Computed values

compound	symmetry	method	computed band gap [eV]
InGa5As6	Pmm2	r2SCAN	0.66